First-principles data

Hf1 Mo6 V5 (space group Immm, no. 71)
functional: r²SCAN
volume-specific absorption cross-section σ<sub>abs</sub>/V of a small sphere in H₂O (400–700 nm): 10 μm²/μm³
volume-specific absorption cross-section σ<sub>abs</sub>/V of a small sphere in H₂O (700–1350 nm): 4.1 μm²/μm³

Ag2 Co1 Zn5 (space group I4/mmm, no. 139)
functional: r²SCAN
V/N: 14 Å3/atom

Pb3Sb8S15 (space group C2/c)
functional: HSE06
calculated bandgap: 2.2 eV
measured: band gap 1.6 eV (fülöppite)

lithium zinc orthophosphate (space group Pna2<sub>1</sub>, no. 33)
functional: r²SCAN
mean Bader charge on lithium atoms: 0.91 e
mean Bader charge on zinc atoms: 1.39 e
mean Bader charge on phosphorus atoms: 3.88 e
mean Bader charge on oxygen atoms: -1.54 e

C<sub>25</sub>H<sub>32</sub>N<sub>2</sub>O<sub>7</sub> (space group P1, no. 1)
functional: r²SCAN+rVV10
stiffness matrix element C<sub>45</sub>: -1.1 GPa
stiffness matrix element C<sub>46</sub>: 0.2 GPa
stiffness matrix element C<sub>56</sub>: 0.3 GPa

ScGa3 (space group P63/mmc)
functional: r²SCAN
avg. Bader vol. (Sc): 11.8 Å3
avg. Bader vol. (Ga): 18.9 Å3

In1 Pt2 Zn1 (space group I4/mmm, no. 139)
functional: r²SCAN
density of states at the Fermi level: 0.22 per eV per atom

Tl6Br5F (space group C2/m)
functional: r²SCAN+rVV10
formation energy: -1.1 eV/atom

Na2ZrPoO6 (space group R-3)
functional: r²SCAN
formation energy: -2.0 eV/atom

Co2 Mg1 Sn2 (space group Pmmn, no. 59)
functional: r²SCAN
n(Co 3d) per atom summed over filled states: 8.1
occupied Co 3d band center relative to the Fermi level: -1.69 eV
n(Sn 5s) per atom summed over filled states: 1.5
occupied Sn 5s band center relative to the Fermi level: -7.87 eV
n(Sn 5p) per atom summed over filled states: 3.1
occupied Sn 5p band center relative to the Fermi level: -3.43 eV

Mn3 O10 Sr4 (space group I4/mmm, no. 139)
functional: r²SCAN+U
effective mass of electrons in the (001) plane: 0.28 m₀

Au1 Sc3 (space group Immm, no. 71)
functional: r²SCAN
avg. Bader vol. (Sc): 15.3 Å3
avg. Bader vol. (Au): 35.6 Å3

LaCu2Sn (space group P63/mmc)
functional: r²SCAN
ρλ figure of merit along the worst transport axis: 17.9 ×10⁻¹⁶ Ω m²

Ag2Ni2AsO6 (space group C2/m)
functional: r²SCAN+U
n(As 4p) per atom summed over filled states: 1.1
occupied As 4p band center relative to the Fermi level: -6.17 eV
n(O 2p) per atom summed over filled states: 5.0
occupied O 2p band center relative to the Fermi level: -3.73 eV

ordered In<sub>0.5</sub>Al<sub>0.5</sub>F<sub>2</sub> (space group C2/c, no. 15)
functional: r²SCAN
stiffness matrix element C<sub>11</sub>: 76.1 GPa
stiffness matrix element C<sub>12</sub>: 27.8 GPa
stiffness matrix element C<sub>13</sub>: 37.3 GPa
stiffness matrix element C<sub>22</sub>: 79.6 GPa
stiffness matrix element C<sub>23</sub>: 28.8 GPa
stiffness matrix element C<sub>33</sub>: 71.5 GPa

Eu1 F1 I2 (space group P6<sub>3</sub>/mmc, no. 194)
functional: r²SCAN+rVV10
formation energy: -2.3 eV/atom

RbIO3 (space group Pmn21)
functional: r²SCAN
E_above_hull: 0.0 meV per atom
cohesive energy per atom: 3.11 eV/atom
density: 4.62 g/cm^3
ΔH<sub>f</sub> (incl. SOC): -0.992 eV/atom
measured: RbIO3 (R3m): density 4.56 g/cm³

(C<sub>6</sub>H<sub>12</sub>N<sub>10</sub>)Cl<sub>2</sub> (space group P-1, no. 2)
functional: r²SCAN+rVV10
avg. Bader vol. (C): 7.3 Å3
avg. Bader vol. (H): 3.5 Å3
avg. Bader vol. (N): 14.2 Å3
avg. Bader vol. (Cl): 34.9 Å3

Ba1 Cu2 Ge1 Sn1 (space group P4/nmm, no. 129)
functional: r²SCAN
d<sub>NN</sub>(Cu–Ge): 2.55 Å
d<sub>NN</sub>(Cu–Sn): 2.74 Å
d<sub>NN</sub>(Ba–Cu): 3.34 Å

La2 O6 Sc1 V1 (space group P2<sub>1</sub>/c, no. 14)
functional: r²SCAN+U
highest spin moment in any atom-centred sphere: 1.50 μB
splitting between spin-up and spin-down bands averaged over the top 1 eV of filled states: 0.012 eV
avg. spin splitting (CBM to CBM + 1 eV): 0.003 eV
ΔE (lowest non-altermagnetic order minus lowest altermagnetic order): 2.5 meV per magnetic atom

Ir1 K2 O4 Ra1 (space group I-4m2, no. 119)
functional: r²SCAN
highest spin moment in any atom-centred sphere: 1.16 μB

Au3Sn2Bi2 (space group C2/m)
functional: r²SCAN+rVV10
ε<sub>2</sub> at 3 eV excluding the intraband (Drude) term: 8.6
ε<sub>2</sub> at 5 eV excluding the intraband (Drude) term: 4.4

Br1 I2 Ru1 (space group Amm2, no. 38)
functional: r²SCAN+rVV10
volume-specific absorption cross-section σ<sub>abs</sub>/V of a small sphere in H₂O (400–700 nm): 13 μm²/μm³
volume-specific absorption cross-section σ<sub>abs</sub>/V of a small sphere in H₂O (700–1350 nm): 1.7 μm²/μm³

CeMn2UO8 (space group I-4)
functional: r²SCAN+U
Curie temp.: 54 K
molecular-field ordering temperature: 64 K
Θ<sub>CW</sub>: 64 K
magnon energy bandwidth: 13 meV
spin-wave stiffness: 50 meV Å²
exchange stiffness coefficient: 1.1 pJ/m